Calculated properties

gaseous ScCl2(NMe2)⁻, doublet, anion of: dichloro(dimethylamido)scandium / ωB97X-D3(BJ) / central atom–ligand distance d(Sc–Cl): 2.419 Å / Sc–N interatomic distance: 2.041 Å / angle subtended at Sc by two Cl atoms: 128 ° / ∠Cl–Sc–N: 116 °
pre-reactive complex for gas-phase ligand exchange between ScCl3 and GeH4 to form ScHCl2 and GeH3Cl, singlet state / ωB97X-D3(BJ) / Sc–Cl separation for the bond that undergoes scission in the reaction: 2.29 Å / Sc-Cl MBO (bond broken on reaction): 1.04 / Ge–H separation for the bond that undergoes scission in the reaction: 1.57 Å / Ge-H MBO (bond broken on reaction): 0.71 / separation of the scandium and hydrogen atoms between which the reaction forms a bond: 2.09 Å / MBO(Sc–H) for the bond formed during the reaction: 0.24